Relaxed structures from a DFT study of the etch step *YF2 + *O + HF(g) + HF(g) → *YF2-F + *O-H + HF(g) (HF splitting its H-F bond over YF2 and O, with a second HF as the proton's relay) on fluorinated bixbyite Y2O3(111), with 9.3 F per nm²

They can include metastable forms, forms that only their symmetry keeps from distorting, and reference structures, such as a clean host or a free molecule. Many lattices were held, and may come from another functional. Learned potentials proposed many of the starting structures, and made any amorphous part.

A slab (20 F, 2 H, 63 O and 48 Y atoms), relaxed in r2SCAN+rVV10 with the first 40 atoms held:
133
Lattice="14.9658 0 0 -7.4829 12.9608 0 0 0 25" pbc="T T F"
O -0.028 6.558 6
O -1.793 9.699 6
O 1.81 9.658 6.001
O 3.585 6.307 6.317
O -3.818 6.697 6.316
O 0.222 12.912 6.317
O 9.199 3.11 6.449
O 7.665 6.412 6.45
O 10.955 0.029 6.457
O 5.573 3.434 6.451
O 2.027 3.454 6.459
O 9.457 9.473 6.458
Y -0.003 8.639 6.75
Y 7.278 2.026 6.811
Y 9.565 5.29 6.811
Y 5.596 5.64 6.811
Y -1.866 5.791 6.893
Y 3.394 8.45 6.894
Y -1.538 11.675 6.894
Y 11.103 2.109 7.04
Y 3.754 2.286 7.041
Y 1.62 5.534 7.039
Y 7.582 8.562 7.041
Y -3.504 8.785 7.039
Y 1.873 11.597 7.039
Y 0.318 2.337 7.259
Y -5.621 11.512 7.259
Y 5.294 12.068 7.259
O 1.976 0.774 7.368
O 13.301 1.325 7.368
O 7.161 10.857 7.368
O 5.379 0.816 7.641
O 11.563 4.25 7.64
O 5.496 7.889 7.642
O -0.355 4.382 7.806
O 3.86 10.463 7.806
O -3.515 11.071 7.805
O -1.696 7.598 8.076
O 1.743 7.694 8.076
O -0.058 10.624 8.076
O 7.545 2.294 8.987
O 5.671 5.308 8.976
O 9.224 5.401 8.981
O 11.057 1.895 9.205
O 3.57 2.449 9.223
O 7.796 8.619 9.213
O 2.057 12.121 9.334
O 0.314 2.212 9.429
O 1.982 5.154 9.358
O -4.036 8.645 9.358
O -5.743 11.55 9.423
O 5.405 12.136 9.421
Y 13.175 1.357 9.85
Y 11.03 4.186 9.824
Y 5.817 7.447 9.825
Y 7.198 10.734 9.841
Y 2.059 0.869 9.863
Y 5.587 1.323 9.925
Y 0.024 4.36 10.029
Y -3.709 10.758 10
Y 3.691 10.787 9.993
Y 9.124 1.19 10.111
Y 9.362 7.301 10.139
Y 7.481 4.318 10.157
Y 3.934 4.466 10.151
Y 1.853 7.306 10.199
Y -2.099 7.693 10.201
Y 0.241 10.917 10.184
O -3.528 12.901 10.619
O 7.268 0.033 10.73
O -1.979 3.48 10.681
O -0.193 6.534 10.708
O 1.926 9.546 10.692
O 5.46 9.51 10.673
O -1.724 9.842 10.69
F 7.478 12.954 10.67
O 11.286 6.22 10.848
O 3.916 6.674 10.833
O 5.677 3.303 10.912
O 9.343 3.314 10.959
O 7.419 6.417 10.971
O 12.952 1.008 12.14
O 1.864 1.187 12.208
O 7.581 10.723 12.177
O -3.925 10.683 12.32
O 3.773 11.028 12.295
O 9.454 0.947 12.369
O 0.171 4.198 12.356
O 3.557 4.276 12.424
O 9.383 7.723 12.386
O 5.595 1.132 12.499
O 1.82 7.506 12.48
O -1.956 7.661 12.518
O 0.104 10.844 12.501
F 5.666 7.585 12.627
O 7.484 4.283 12.703
F 11.191 4.268 12.682
Y 3.741 0.03 12.826
Y 5.616 9.828 12.834
Y 0.023 0.021 12.866
Y -1.776 3.177 12.867
Y -1.838 9.798 12.94
Y 7.415 0.021 12.963
Y 3.642 6.438 13.031
Y -0.052 6.468 12.959
Y -3.74 6.571 13.04
Y 1.911 9.706 12.951
Y 9.284 3.134 13.1
Y 5.533 3.231 13.061
Y 7.551 6.426 13.105
Y 11.239 0.015 13.264
Y 9.326 9.754 13.272
Y 1.834 3.198 13.502
F -1.859 5.32 13.922
F 3.818 8.739 13.915
F -0.004 8.661 14.026
F -1.987 11.849 13.974
F 5.755 11.867 14.013
F -5.712 11.972 14.034
O -0.216 1.946 14.078
F 3.742 2.035 14.102
F 11.287 2.153 14.121
F 1.815 5.51 14.137
F 5.507 5.487 14.069
F 9.435 5.516 14.107
F 7.423 8.711 14.119
F 7.618 1.999 14.169
F -3.84 8.659 14.244
F 2.04 11.818 14.236
H -0.284 1.939 15.061
F 1.759 3.223 15.64
H 0.764 2.667 16.37
F -0.062 2.194 16.686

A slab (20 F, 2 H, 63 O and 48 Y atoms), relaxed in r2SCAN+rVV10 with the first 40 atoms held:
133
Lattice="14.9658 0 0 -7.4829 12.9608 0 0 0 25" pbc="T T F"
O -0.028 6.558 6
O -1.793 9.699 6
O 1.81 9.658 6.001
O 3.585 6.307 6.317
O -3.818 6.697 6.316
O 0.222 12.912 6.317
O 9.199 3.11 6.449
O 7.665 6.412 6.45
O 10.955 0.029 6.457
O 5.573 3.434 6.451
O 2.027 3.454 6.459
O 9.457 9.473 6.458
Y -0.003 8.639 6.75
Y 7.278 2.026 6.811
Y 9.565 5.29 6.811
Y 5.596 5.64 6.811
Y -1.866 5.791 6.893
Y 3.394 8.45 6.894
Y -1.538 11.675 6.894
Y 11.103 2.109 7.04
Y 3.754 2.286 7.041
Y 1.62 5.534 7.039
Y 7.582 8.562 7.041
Y -3.504 8.785 7.039
Y 1.873 11.597 7.039
Y 0.318 2.337 7.259
Y -5.621 11.512 7.259
Y 5.294 12.068 7.259
O 1.976 0.774 7.368
O 13.301 1.325 7.368
O 7.161 10.857 7.368
O 5.379 0.816 7.641
O 11.563 4.25 7.64
O 5.496 7.889 7.642
O -0.355 4.382 7.806
O 3.86 10.463 7.806
O -3.515 11.071 7.805
O -1.696 7.598 8.076
O 1.743 7.694 8.076
O -0.058 10.624 8.076
O 7.542 2.301 8.986
O 5.665 5.306 8.971
O 9.227 5.391 8.981
O 11.066 1.9 9.206
O 3.566 2.446 9.229
O 7.796 8.613 9.212
O 1.973 5.16 9.346
O 2.051 12.125 9.327
O 0.341 2.215 9.447
O -4.047 8.651 9.362
O -5.743 11.556 9.425
O 5.405 12.135 9.42
Y 11.047 4.178 9.837
Y 5.817 7.446 9.817
Y 7.192 10.732 9.846
Y 2.074 0.838 9.873
Y 5.602 1.337 9.912
Y 13.181 1.354 9.862
Y 0.017 4.376 10.026
Y -3.721 10.767 10.012
Y 3.684 10.792 9.99
Y 9.13 1.194 10.106
Y 3.918 4.478 10.141
Y 9.358 7.287 10.131
Y 7.48 4.313 10.156
Y 1.843 7.31 10.189
Y -2.113 7.706 10.196
Y 0.232 10.928 10.183
O -3.468 12.896 10.607
O 7.275 0.044 10.737
F 14.956 0.001 10.698
O -1.949 3.472 10.709
O -0.213 6.557 10.688
O 1.917 9.544 10.68
O 5.439 9.505 10.653
O -1.752 9.859 10.707
O 11.291 6.217 10.842
O 3.911 6.685 10.812
O 5.651 3.325 10.919
O 9.343 3.323 10.96
O 7.416 6.4 10.968
O 12.887 0.969 12.127
O 7.572 10.652 12.133
O 1.939 1.015 12.242
O 9.479 0.95 12.342
O 3.75 11.008 12.295
O 0.252 4.297 12.369
O 3.481 4.319 12.431
O 9.376 7.689 12.376
O -3.966 10.736 12.4
O 5.673 1.184 12.549
O 1.811 7.488 12.464
O -1.971 7.672 12.514
O 0.115 10.831 12.478
F 5.663 7.571 12.593
O 7.48 4.261 12.731
F 11.208 4.259 12.701
Y 5.607 9.813 12.813
Y 3.885 0.042 12.853
Y 14.886 0.042 12.916
Y -1.71 3.14 12.922
Y -0.085 6.509 12.94
Y 1.907 9.699 12.935
Y -1.837 9.807 12.949
Y 7.482 0.017 12.984
Y -3.741 6.549 13.037
Y 3.654 6.471 13.004
Y 9.305 3.127 13.108
Y 5.501 3.284 13.061
Y 7.553 6.411 13.103
Y 11.224 0.006 13.264
Y 1.754 2.97 13.34
Y 9.275 9.698 13.26
O -0.132 1.965 13.865
F -1.839 5.327 13.932
F 3.816 8.723 13.906
F -0.017 8.671 14.022
F 5.697 11.832 14.009
F -1.86 11.851 13.959
F 3.736 2.121 14.092
F 11.295 2.136 14.141
F 5.49 5.499 14.068
F 9.435 5.51 14.113
F 7.401 8.639 14.116
F 7.759 1.942 14.246
F -3.871 8.617 14.241
F 1.982 11.835 14.216
F -6.321 11.646 14.42
F 1.836 5.902 14.491
H -5.219 12.201 14.988
F -4.307 12.573 15.111
H 1.828 4.841 15.178
F 1.82 3.845 15.474

A slab (20 F, 2 H, 63 O and 48 Y atoms), relaxed in r2SCAN+rVV10 with the first 40 atoms held:
133
Lattice="14.9658 0 0 -7.4829 12.9608 0 0 0 25" pbc="T T F"
O -0.028 6.558 6
O -1.793 9.699 6
O 1.81 9.658 6.001
O 3.585 6.307 6.317
O -3.818 6.697 6.316
O 0.222 12.912 6.317
O 9.199 3.11 6.449
O 7.665 6.412 6.45
O 10.955 0.029 6.457
O 5.573 3.434 6.451
O 2.027 3.454 6.459
O 9.457 9.473 6.458
Y -0.003 8.639 6.75
Y 7.278 2.026 6.811
Y 9.565 5.29 6.811
Y 5.596 5.64 6.811
Y -1.866 5.791 6.893
Y 3.394 8.45 6.894
Y -1.538 11.675 6.894
Y 11.103 2.109 7.04
Y 3.754 2.286 7.041
Y 1.62 5.534 7.039
Y 7.582 8.562 7.041
Y -3.504 8.785 7.039
Y 1.873 11.597 7.039
Y 0.318 2.337 7.259
Y -5.621 11.512 7.259
Y 5.294 12.068 7.259
O 1.976 0.774 7.368
O 13.301 1.325 7.368
O 7.161 10.857 7.368
O 5.379 0.816 7.641
O 11.563 4.25 7.64
O 5.496 7.889 7.642
O -0.355 4.382 7.806
O 3.86 10.463 7.806
O -3.515 11.071 7.805
O -1.696 7.598 8.076
O 1.743 7.694 8.076
O -0.058 10.624 8.076
O 7.549 2.292 8.985
O 5.677 5.31 8.975
O 9.226 5.4 8.983
O 11.054 1.894 9.202
O 3.576 2.447 9.219
O 7.796 8.62 9.216
O 2.056 12.114 9.34
O 0.323 2.217 9.43
O 1.983 5.157 9.351
O -4.041 8.643 9.356
O -5.744 11.552 9.424
O 5.405 12.131 9.423
Y 11.04 4.179 9.832
Y 5.818 7.448 9.825
Y 2.064 0.865 9.857
Y 5.596 1.326 9.909
Y 13.172 1.359 9.85
Y 7.201 10.741 9.859
Y 0.013 4.374 10.017
Y -3.716 10.756 9.998
Y 3.694 10.785 9.998
Y 9.126 1.186 10.112
Y 3.934 4.465 10.143
Y 9.36 7.297 10.137
Y 7.485 4.317 10.158
Y 1.856 7.304 10.2
Y -2.104 7.697 10.2
Y 0.238 10.913 10.187
O -3.5 12.892 10.598
O 7.266 0.03 10.734
F 14.955 0.006 10.68
O -1.97 3.473 10.685
O -0.196 6.562 10.691
O 1.924 9.536 10.703
O 5.464 9.509 10.684
O -1.739 9.847 10.701
O 3.919 6.672 10.84
O 5.681 3.302 10.908
O 11.285 6.218 10.851
O 9.345 3.313 10.962
O 7.418 6.415 10.977
O 12.893 0.986 12.124
O 1.922 1.161 12.167
O 7.598 10.709 12.2
O 0.193 4.275 12.309
O -3.954 10.709 12.341
O 3.766 11.014 12.305
O 9.447 0.942 12.366
O 3.55 4.262 12.399
O 9.384 7.723 12.388
O 5.602 1.142 12.518
O 1.82 7.476 12.507
O -1.96 7.66 12.519
O 0.1 10.836 12.502
O 7.481 4.277 12.714
F 11.194 4.263 12.709
F 5.66 7.575 12.653
Y 3.77 0.037 12.793
Y 5.617 9.828 12.842
Y -0.034 0.125 12.885
Y -1.721 3.148 12.904
Y -0.063 6.466 12.948
Y -1.843 9.796 12.948
Y 7.425 0.015 12.969
Y 3.635 6.406 13.035
Y -3.735 6.554 13.04
Y 1.91 9.695 12.958
Y 9.292 3.126 13.102
Y 5.519 3.24 13.053
Y 7.548 6.419 13.111
Y 11.226 0.009 13.267
Y 9.31 9.731 13.265
Y 1.748 3.141 13.417
O -0.127 2.014 13.882
F -1.845 5.321 13.938
F 3.812 8.734 13.928
F -0.011 8.665 14.039
F -1.984 11.848 13.98
F 5.747 11.873 14.022
F 3.689 2.035 14.124
F 11.267 2.134 14.143
F 5.492 5.464 14.086
F 9.429 5.529 14.12
F 7.43 8.692 14.145
F 7.64 1.983 14.186
F 1.826 5.404 14.204
F -3.835 8.661 14.246
F 2.012 11.814 14.236
F -5.738 12.04 14.208
H -5.696 12.848 15.447
F 1.776 2.941 15.817
H 1.761 2.001 16.014
F 1.821 0.466 16.226

A slab (20 F, 2 H, 63 O and 48 Y atoms), relaxed in r2SCAN+rVV10 with the first 40 atoms held:
133
Lattice="14.9658 0 0 -7.4829 12.9608 0 0 0 25" pbc="T T F"
O -0.028 6.558 6
O -1.793 9.699 6
O 1.81 9.658 6.001
O 3.585 6.307 6.317
O -3.818 6.697 6.316
O 0.222 12.912 6.317
O 9.199 3.11 6.449
O 7.665 6.412 6.45
O 10.955 0.029 6.457
O 5.573 3.434 6.451
O 2.027 3.454 6.459
O 9.457 9.473 6.458
Y -0.003 8.639 6.75
Y 7.278 2.026 6.811
Y 9.565 5.29 6.811
Y 5.596 5.64 6.811
Y -1.866 5.791 6.893
Y 3.394 8.45 6.894
Y -1.538 11.675 6.894
Y 11.103 2.109 7.04
Y 3.754 2.286 7.041
Y 1.62 5.534 7.039
Y 7.582 8.562 7.041
Y -3.504 8.785 7.039
Y 1.873 11.597 7.039
Y 0.318 2.337 7.259
Y -5.621 11.512 7.259
Y 5.294 12.068 7.259
O 1.976 0.774 7.368
O 13.301 1.325 7.368
O 7.161 10.857 7.368
O 5.379 0.816 7.641
O 11.563 4.25 7.64
O 5.496 7.889 7.642
O -0.355 4.382 7.806
O 3.86 10.463 7.806
O -3.515 11.071 7.805
O -1.696 7.598 8.076
O 1.743 7.694 8.076
O -0.058 10.624 8.076
O 7.542 2.281 8.975
O 5.681 5.309 8.967
O 9.231 5.398 8.978
O 11.058 1.891 9.207
O 3.57 2.444 9.216
O 7.799 8.624 9.21
O 2.052 12.113 9.336
O 0.319 2.218 9.432
O 1.976 5.152 9.357
O -4.032 8.652 9.356
O -5.741 11.553 9.423
O 5.403 12.135 9.421
Y 13.179 1.356 9.844
Y 11.027 4.18 9.833
Y 5.822 7.451 9.819
Y 7.199 10.739 9.837
Y 2.058 0.871 9.861
Y 5.582 1.319 9.908
Y 0.019 4.378 10.036
Y -3.707 10.758 10.001
Y 3.689 10.78 9.993
Y 9.118 1.183 10.104
Y 7.481 4.314 10.138
Y 3.938 4.465 10.121
Y 9.368 7.304 10.126
Y 1.827 7.301 10.212
Y -2.081 7.69 10.21
Y 0.239 10.918 10.188
O -3.53 12.904 10.629
O 7.252 0.038 10.741
O -1.968 3.475 10.677
O -0.202 6.53 10.729
O 1.92 9.54 10.704
O 5.465 9.516 10.667
O -1.723 9.845 10.698
F 7.482 12.958 10.669
O 11.293 6.23 10.833
O 3.912 6.687 10.797
O 5.688 3.288 10.892
O 9.319 3.296 10.935
O 7.427 6.409 10.955
O 12.955 1.002 12.138
O 1.865 1.2 12.215
O 7.584 10.734 12.177
O -3.928 10.691 12.325
O 3.775 11.03 12.29
O 9.449 0.938 12.366
O 0.175 4.222 12.394
O 3.58 4.251 12.354
O 9.374 7.728 12.371
O 5.566 1.14 12.548
O 1.811 7.489 12.513
O -1.947 7.666 12.547
O 0.108 10.856 12.504
F 11.146 4.232 12.575
F 5.699 7.596 12.59
O 7.48 4.28 12.692
Y 3.726 0.028 12.832
Y 5.621 9.836 12.826
Y 0.017 0.018 12.868
Y -1.794 3.175 12.853
Y -1.834 9.803 12.947
Y 7.403 0.025 12.969
Y 5.527 3.245 13.04
Y 3.691 6.457 12.985
Y -3.744 6.564 13.018
Y 1.908 9.701 12.959
Y 9.274 3.125 13.081
Y 7.565 6.424 13.087
Y -0.06 6.479 13.09
Y 11.237 0.012 13.258
Y 9.326 9.75 13.268
Y 1.842 3.239 13.45
F -1.993 5.272 13.811
F 3.842 8.736 13.89
F 5.519 5.494 14.047
F 0.001 8.706 14.041
F -1.993 11.848 13.986
F 5.751 11.862 14.018
F -5.714 11.977 14.049
O -0.259 1.893 14.096
F 11.283 2.166 14.11
F 2.113 5.445 14.126
F 9.446 5.498 14.087
F 7.424 8.714 14.121
F 7.629 1.994 14.178
F 3.679 2.097 14.183
F -3.865 8.653 14.245
F 2.059 11.812 14.25
H -0.08 2.225 14.99
F -0.013 5.784 15.405
F 0.987 3.641 15.489
H 0.458 4.884 15.514
